Simulation summary

When an O vacancy in amorphous InGaZnO4 of low density (5.24 g/cm³) (168-atom sample no. 6) is calculated with HISS + transition-state theory with r2SCAN prefactors (remark: a learned potential made the glass; not checked against measurements; corrected for the glass's own relaxation), the activation energy of the defect's diffusivity (charge +2, 100 to 400 °C) is 2.08 eV and the log10 of the diffusivity's Arrhenius prefactor in cm²/s (charge +2, 100 to 400 °C) is 0.8.